Computed values

* Pb2FeO2F2 in No. 139: HSE03 net spin moment 0.57 μB per atom
* La6IrO12 in No. 148, uniaxial [0001] strain of +2.4%: DFT-PBEsol net spin moment 0.16 μB per atom